A neutral Ga vacancy in GaAl4Sb5 [Imm2] was studied in r2SCAN, where its vacancy-induced Δμ_tot equals 1.69 Bohr magnetons.
A neutral vacant bismuth site (Va_Bi) in BaPdBi [Pnma] was studied in r2SCAN, where its vacancy-induced Δμ_tot equals 0.00 Bohr magnetons.
Within r2SCAN, a neutral vacant iron site (Va_Fe) in TmFe4Si2 [Pnnm] (remark: 4f moments left out) is found to have a vacancy-induced Δμ_tot of -1.57 Bohr magnetons.
Within r2SCAN, a neutral vacant magnesium site (Va_Mg) in MgAuZn2 [I4/mmm] is found to have a vacancy-induced Δμ_tot of 0.00 Bohr magnetons.
A neutral Cd vacancy in Cd3Te2Se [Cc] was studied in r2SCAN+rVV10, where its vacancy-induced Δμ_tot equals 0.00 Bohr magnetons.
Within r2SCAN+U, a neutral O vacancy in Sr3Fe2O7 [I4/mmm] is found to have a vacancy-induced Δμ_tot of 2 Bohr magnetons.
Within r2SCAN, a neutral vacant oxygen site (Va_O) in AgAuO2 [P21/c] is found to have a vacancy-induced Δμ_tot of 0.00 Bohr magnetons.
Within r2SCAN, a neutral O vacancy in PbGa2O4 [Ama2] is found to have a vacancy-induced Δμ_tot of 0.00 Bohr magnetons.
Within HSE06, a neutral vacant sulfur site (Va_S) in CdZnS2 [P-4m2] is found to have a vacancy-induced Δμ_tot of 0.00 Bohr magnetons.
Within r2SCAN+rVV10, a neutral vacant silver site (Va_Ag) in Ag2SiTeS2 [Imm2] is found to have a vacancy-induced Δμ_tot of 0.00 Bohr magnetons.
A neutral vacant tantalum site (Va_Ta) in TaNbO4 [I41/a] was studied in r2SCAN, where its vacancy-induced Δμ_tot equals 1 Bohr magnetons.
Within r2SCAN+rVV10, a neutral vacant silver site (Va_Ag) in Ag2CuSnS4 [I-42m] is found to have a vacancy-induced Δμ_tot of 0.00 Bohr magnetons.